crystal & symmetry & case & method & N(E) within ~0.2 eV of E_F [states/eV per atom] \\
\hline
Hf2RuRh & Fm-3m & (110) surface, 9.1 Å film & PBEsol & 0.557 \\
La3ScZn4 & P4/mmm, tetragonal & - & HSE06 & 0.900 \\